Crystal	Space group	Case	Functional	Remark	Result
ordered SrTe0.75S0.25	Pm-3m, #221	+2% uniaxial deformation along [001]	PET-OMat-S (machine-learned potential)	-	energy relative to the unstrained cell 3.078 meV/atom; uniaxial stress, positive in tension 1.331 GPa
Sn2Te3	R-3m, #166	biaxially strained by +3.6% in the (0001) plane, cell otherwise fixed	r²SCAN+rVV10	doubtful	energy relative to the unstrained cell 20.80 meV/atom
ordered Cd0.375Zn0.625Se0.5Te0.5	R3m, #160	-1.5% uniaxial deformation along [0001]	PET-OMAD-S (machine-learned potential)	-	energy relative to the unstrained cell 1.379 meV/atom; uniaxial stress, positive in tension -1.092 GPa
Hf5Zn3	P4/mmm, #123	under biaxial strain of -3% in the (001) plane	DFT (PBEsol)	doubtful	energy relative to the unstrained cell 7.376 meV/atom
Zn2GeO4	R-3	-3% uniaxial strain along [0001], other dimensions held	r²SCAN+D3(BJ)	-	energy relative to the unstrained cell 8.599 meV/atom; uniaxial stress, positive in tension -7.047 GPa
wurtzite InAs	P63mc	+2% uniaxial strain along [0001]	GFN1-xTB (tight binding)	-	energy relative to the unstrained cell 2.329 meV/atom; uniaxial stress, positive in tension 1.346 GPa
AlBSb2	R3m	+1.5% biaxial strain in the (10-10) plane	MACE-MPA-0 (machine-learned potential)	-	energy relative to the unstrained cell 3.561 meV/atom; mean in-plane stress, positive in tension 1.591 GPa
Cu7Ag	P-6m2, #187	under biaxial strain of -0.75% in the (10-10) plane	EAM (force field)	-	energy relative to the unstrained cell 0.823 meV/atom; mean in-plane stress, positive in tension -1.410 GPa
In3Ga2BSb6	P3m1	+1% biaxial strain in the (11-20) plane	PET-OMat-S (machine-learned potential)	-	energy relative to the unstrained cell 1.523 meV/atom; mean in-plane stress, positive in tension 0.783 GPa
CaInF6	Fm-3m, #225	under biaxial strain of -3% in the (001) plane	DFT (PBEsol)	-	energy relative to the unstrained cell 17.16 meV/atom; mean in-plane stress, positive in tension -4.872 GPa
Zr8MnNi	C2/m	-1.5% uniaxial strain along [010]	PET-OMat-S (machine-learned potential)	-	energy relative to the unstrained cell 1.541 meV/atom; uniaxial stress, positive in tension -1.627 GPa
In4BAs3Sb2	R3m, #160	under biaxial strain of +0.5% in the (11-20) plane	PET-OMat-S (machine-learned potential)	-	energy relative to the unstrained cell 0.426 meV/atom; mean in-plane stress, positive in tension 0.476 GPa